{"formula": "Ta2NbVN4", "sg": "Amm2", "xc": "DFT (PBE)", "energy of mixing from TaNbN2 and TaVN2 in the Amm2 structure [meV/atom]": 12.21}